r²SCAN predicts that MnSiN2 (Pna2_1) (temp. 600 K) has a median free path (heat carriers) of 160 nm, a median speed (heat carriers) of 4.3 km/s and a median lifetime (heat carriers) of 31 ps.